With LAK on r²SCAN geometries, we obtain for an O atom (bonded to 3 Ga and 1 Zn at 1.93 to 2.10 Å) in amorphous InGaZnO4 of low density (4.75 g/cm³) (defect-free, quenched sample 2) (remark: such values missed their lab check; a learned potential made the glass; the sign means little, as η is near 1) a quadrupole coupling C_Q of ¹⁷O of -1.49 MHz.